Computed values

| crystal | case | theory | remark | energy of the singlet relative to the triplet [kJ/mol] |
|---|---|---|---|---|
| gaseous Ni(SiH3)Cp | - | r2SCAN-D4//ωB97X-D3(BJ) | the singlet is spin-contaminated, so the true gap may be twice this | 23.4 |
| gaseous RhO(acac)(CO) | acac: acetylacetonate | r2SCAN-D4//ωB97X-D3(BJ) | the singlet is spin-contaminated, so the true gap may be twice this | 31.4 |
| gaseous Pd(MeCp)2 | - | r2SCAN-D4//PBE0-D3(BJ) | a ground state's spin is unsure | 0.1 |
| gaseous Ir(EtCp)(CO) | - | ωB97M-V//ωB97X-D3(BJ) | the singlet is spin-contaminated, so the true gap may be twice this; strong spin-orbit coupling is left out | 6.8 |